Computed values

We ran LDA (VWN) on Mn₅FeSn₂ in Amm2 and found that its density of states within about 0.2 eV of the Fermi energy is 1.100 states/eV per atom, its spin polarization P close to the Fermi level is -45.67 % and its largest single-site spin moment (m_max) is 3.067 μ_B.
When TaMoS4 in Cm (+1.5% biaxial strain in the (100) plane) is calculated with DFT-LDA, the density of states within about 0.2 eV of the Fermi energy is 0.443 states/eV per atom, the E(ε) − E(0) is 6.470 meV per atom and the mean in-plane normal stress in the tension-positive convention is 4.010 GPa.
When orthorhombic NiSi in Pnma (under 3 GPa) is calculated with GGA-PBE, the density of states within about 0.2 eV of the Fermi energy is 0.252 states/eV per atom.
We ran r2SCAN+D4 on Ga2Se2Te in R3m and found that its density of states within about 0.2 eV of the Fermi energy is 0.259 states/eV per atom.
When Cu₂CdSnO₄ in P3̄m1 (strained +2.4% in shear between [11̄00] and [112̄0]) is calculated with GGA-PBEsol, the density of states within about 0.2 eV of the Fermi energy is 0.427 states/eV per atom, the spin polarization P close to the Fermi level is -37.21 %, the largest single-site spin moment (m_max) is 0.179 μ_B, the E(ε) − E(0) is 0.907 meV per atom and the shearing stress is 0.820 GPa.
When VTaO4 in Cmmm is calculated with r²SCAN, the density of states within about 0.2 eV of the Fermi energy is 0.329 states/eV per atom, the spin polarization P close to the Fermi level is 99.76 % and the largest single-site spin moment (m_max) is 1.832 μ_B.
We ran GGA-PBE on TiNbO₄ in I4̄m2 (-0.75% uniaxial strain parallel to [100]) and found that its density of states within about 0.2 eV of the Fermi energy is 0.584 states/eV per atom, its spin polarization P close to the Fermi level is 71.81 %, its largest single-site spin moment (m_max) is 0.354 μ_B, its E(ε) − E(0) is 0.261 meV per atom and its uniaxial stress (tension positive) is -0.879 GPa.
We ran r²SCAN on corundum V₂O₃ (biaxially strained by +1.5% in the (0001) plane) (remark: doubtful) and found that its density of states within about 0.2 eV of the Fermi energy is 0.591 states/eV per atom and its spin polarization P close to the Fermi level is 97.36 %.
We ran MS2 on ordered Hf₀.₅Zr₀.₅ in P6̄m2 and found that its density of states within about 0.2 eV of the Fermi energy is 0.811 states/eV per atom and its Fermi velocity averaged over the Fermi surface is 3.516 10⁵ m/s.
When ordered ZrSi₀.₅Ge₀.₅ in Pmn2₁ (-3% biaxial (001) strain at constant perpendicular cell length) is calculated with DFT-LDA, the density of states within about 0.2 eV of the Fermi energy is 0.251 states/eV per atom, the E(ε) − E(0) is 38.16 meV per atom and the mean in-plane normal stress in the tension-positive convention is -12.60 GPa.
We ran WC on VNbCN in P3m1 and found that its density of states within about 0.2 eV of the Fermi energy is 0.672 states/eV per atom and its Fermi velocity averaged over the Fermi surface is 2.732 10⁵ m/s.
We ran PBE+D3(BJ) on In₃O₄Br in P4/mmm (under 4 GPa) (remark: doubtful) and found that its density of states within about 0.2 eV of the Fermi energy is 0.092 states/eV per atom.
We ran PW91 on a nanosheet of ordered NbSeS₀.₅Te₀.₅ and found that its density of states within about 0.2 eV of the Fermi energy is 0.840 states/eV per atom.
We ran GGA-PBEsol on CuIn in Imma and found that its density of states within about 0.2 eV of the Fermi energy is 0.273 states/eV per atom and its Fermi velocity averaged over the Fermi surface is 10.75 10⁵ m/s.
We ran revPBE on CoNiPI in P3m1 (constrained to the CoNiPBr lattice) and found that its density of states within about 0.2 eV of the Fermi energy is 0.710 states/eV per atom, its Fermi velocity averaged over the Fermi surface is 2.858 10⁵ m/s, its spin polarization P close to the Fermi level is -13.84 % and its largest single-site spin moment (m_max) is 1.722 μ_B.
When NaSn3 in Pm-3m is calculated with GGA-PBE, the density of states within about 0.2 eV of the Fermi energy is 0.431 states/eV per atom.